Computed values

Within r2SCAN meta-GGA, a self-adatom on bcc W(111) (in a larger cell of 135 sites, ideal cut) (remark: not checked against measurements; this ideal face wouldn't be stable in equilibrium) is found to have an E_form vs. bulk of 0.22 eV.

Within HSE06 hybrid DFT, chlorine incorporated in place of oxygen in an amorphous In-Ga-O network (In-to-Ga ratio of 1 to 1) (at an O site originally bonded to Ga at 1.85 Å, Ga at 1.88 Å, Ga at 2.04 Å, Fermi level at the conduction band minimum, against ½Cl2 and ½O2) (remark: a learned potential made the glass; not checked against measurements; one site in one model) is found to have a defect formation energy, q = +1 of 2.22 eV.

Within RPBE//rev-vdW-DF2, IrCp adsorbed on Ir(211) (remark: the same calculation in rev-vdW-DF2 missed its lab check) is found to have a formation energy referenced to solid Ir and gas-phase CH4 and H2 of 5.31 eV.

CHNH on Ni/Si-terminated NiSi(111) was studied in optB88-vdW//rev-vdW-DF2 (remark: the same calculation in rev-vdW-DF2 missed its lab check), where its energy of formation from CH4(g), NH3(g) and H2(g) equals 0.67 eV.

CH2NC(CH3)NC adsorbed on Ru(0001) was studied in r2SCAN+rVV10//rev-vdW-DF2 (remark: the same calculation in rev-vdW-DF2 missed its lab check), where its energy of formation from CH4(g), NH3(g) and H2(g) equals 4.52 eV.

near-interfacial V_O in an amorphous SiO2/InGaZnO4 bilayer, both layers amorphous (3.0 Å into the amorphous SiO2 from interface 2, at a site bonded to 2 Si, Fermi level at the VBM of amorphous InGaZnO4, against O2 molecules) was studied in r2SCAN meta-GGA (remark: one site in one model; not checked against measurements), where its formation energy (q = +1) equals 4.36 eV and its formation energy (q = 0) equals 6.02 eV.

Within rev-vdW-DF2, AlH(CH3)2Br adsorbate on Al-terminated γ-TiAl (110) (remark: this method missed its lab check; a bond is so stretched that an adsorbate may be little more than its pieces; some starts fell apart, so it may be short-lived) is found to have a formation energy relative to Al(s), HBr(g), CH4(g) and H2(g) of -1.28 eV.

Within rev-vdW-DF2, the RhCl/Rh(111) adsorption system (remark: this method missed its lab check) is found to have a formation energy referenced to solid Rh and gas-phase HCl and H2 of 0.24 eV.

SiCl2I adsorbed on Si-terminated PtSi(011) (axes b < a < c) was studied in r2SCAN+rVV10//rev-vdW-DF2 (remark: the same calculation in rev-vdW-DF2 missed its lab check), where its formation energy relative to HCl(g), SiH4(g), HI(g) and H2(g) equals -3.73 eV.

Within optB88-vdW//rev-vdW-DF2, tailed-C7 adsorbed on Mo(321) (tailed-C7: a ring of six bare carbon atoms with a seventh on it) (remark: the same calculation in rev-vdW-DF2 missed its lab check) is found to have a ΔEf [CH4(g)/H2(g) reference] of 9.26 eV.

self-trapped holes (a peroxide at charge +2) in amorphous Ga-Zn oxide (Ga:Zn = 5:1) (on atoms within a few Å of an O site at the top of the valence band, originally bonded to Ga at 1.88 Å, Ga at 1.91 Å, Zn at 1.92 Å, Fermi level at the conduction band minimum, against the perfect film) was studied in HSE06 (relaxed in HSE06) (remark: a learned potential made the glass; not checked against measurements, and a related check on crystals missed; one site in one model), where its defect formation energy, q = +2 equals 5.22 eV and its defect formation energy, q = +1 equals 2.82 eV.

Al(CH3CH(CH2)CH3)3Cl adsorbed on Al/Ir-terminated IrAl(110) was studied in optB88-vdW//rev-vdW-DF2 (remark: the same calculation in rev-vdW-DF2 missed its lab check; a bond is so stretched that an adsorbate may be little more than its pieces), where its formation energy relative to Al(s), CH4(g), HCl(g) and H2(g) equals 4.76 eV.

Within r2SCAN+rVV10//rev-vdW-DF2, atomic H adsorbed on Al/Ni-terminated NiAl(110) precovered with 4.3 I per nm² (0.94 nm² cell) (remark: the same calculation in rev-vdW-DF2 missed its lab check on clean surfaces) is found to have a formation energy relative to H2(g) of -0.25 eV and a weakening of adsorption relative to the clean surface (positive if weaker) of 0.20 eV.

F_O in amorphous In-Ga-Zn-O (In:Ga:Zn = 1:4:1) (at an O site originally bonded to Zn at 1.96 Å, Zn at 1.98 Å, Ga at 2.02 Å, In at 2.17 Å, Fermi level at the conduction band minimum, against ½F2 and ½O2) was studied in HSE06 (relaxed in HSE06) (remark: a learned potential made the glass; not checked against measurements; one site in one model), where its defect formation energy, q = -1 equals -0.03 eV.

the CHC(C)O/Cu(111) adsorption system was studied in optB88-vdW//rev-vdW-DF2 (remark: the same calculation in rev-vdW-DF2 missed its lab check), where its energy of formation from CH4(g), H2O(g) and H2(g) equals 6.97 eV.

Within RPBE//rev-vdW-DF2, BC adsorbed on Si-terminated TaSi2(10-12) (remark: the same calculation in rev-vdW-DF2 missed its lab check) is found to have an energy of formation from BH3(g), CH4(g) and H2(g) of 0.91 eV.